{"compound": "LaPtAgAl2", "space_group": "P4/nmm", "method": "PBEsol + SOC", "plasma energy ħω_p along a [eV]": 4.6, "plasma frequency ωp along c [eV]": 2.3}
{"compound": "TiSc2O5", "space_group": "#36", "method": "r2SCAN meta-GGA", "⟨ε_static⟩": 17.2, "mean polar phonon frequency [meV]": 86, "mean energy of the phonon modes ⟨Eph⟩ [meV]": 49}
{"compound": "CrEr3S6", "space_group": "#58", "method": "r2SCAN meta-GGA", "1D u_rms(Er) at 0 K [angstrom]": 0.033, "1D u_rms(Cr) at 0 K [angstrom]": 0.041, "1D u_rms(S) at 0 K [angstrom]": 0.048}
{"compound": "Sr3P4", "space_group": "#43", "system": "evaluated at temperature T = 300 K", "method": "r2SCAN+rVV10", "lattice contribution to the thermal conductivity [W/(m K)]": 2.7, "phonon thermal conductivity of the isotopically pure crystal [W/(m K)]": 2.7, "phonon thermal conductivity κph in grains of size 100 nm [W/(m K)]": 1.7, "phonon thermal diffusivity [mm²/s]": 1.8, "volumetric heat capacity at constant volume [MJ/(m³ K)]": 1.49, "specific-heat-weighted anharmonic phonon linewidth in percent of frequency": 2.3}
{"compound": "HfAg3F7", "space_group": "#8", "method": "r2SCAN meta-GGA", "theoretical smallest same-k valence-to-conduction gap with SOC [eV]": 1.99}
{"compound": "Mg2BaSi2O7", "space_group": "#15", "method": "r2SCAN meta-GGA", "avg. on-site spring constant k of Ba [N/m]": 85, "avg. on-site spring constant k of Mg [N/m]": 198, "avg. on-site spring constant k of Si [N/m]": 759, "avg. on-site spring constant k of O [N/m]": 302}
{"compound": "CuCoAlSe4", "space_group": "P4122", "method": "r2SCAN meta-GGA", "volume per atom [Å3/atom]": 19.0}
{"compound": "SrGeSeO6", "space_group": "P312", "system": "at 300 K", "method": "r2SCAN meta-GGA", "cubic anharmonic force as a percentage of the harmonic force at classical thermal displacements": 11, "percentage of the inverse lifetime of heat-carrying phonons due to four-phonon collisions": 4, "coherence contribution to lattice thermal conductivity in percent": 2}
{"compound": "HfMnCu2S4", "space_group": "#121", "method": "r2SCAN and PBEsol+U", "high-frequency dielectric constant": 8.32, "ε_ion": 2.27, "refr. index": 2.88, "birefringence": 0.115, "reflectance in the transparent region below the gap": 0.235, "electronic polarizability αe [Å³ per formula unit]": 27.3}
{"compound": "WZr3N6", "space_group": "#36", "method": "r2SCAN meta-GGA", "cohesive energy per atom with spin-orbit coupling (SOC) [eV atom⁻¹]": 6.72}
{"compound": "wurtz-stannite CdAg2SiS4", "system": "evaluated at temperature T = 300 K", "method": "r2SCAN meta-GGA", "median free path of the heat carriers [nm]": 26, "median speed of heat-carrying phonons [km s⁻¹]": 1.6, "median lifetime of heat-carrying phonons [ps]": 15}
{"compound": "Sc4YLa3O12", "space_group": "#6", "system": "evaluated at temperature T = 300 K", "method": "r2SCAN meta-GGA", "50% quantile of the κL-weighted phonon frequency distribution for a 100 nm grain size [cm^-1]": 69, "90% quantile of the κL-weighted phonon frequency distribution for a 100 nm grain size [cm^-1]": 286}